Computed values

4H-silicon carbide (P63mc), started as P63mc; MEAM (force field); total energy with respect to the R3m structure: 2.59 meV atom⁻¹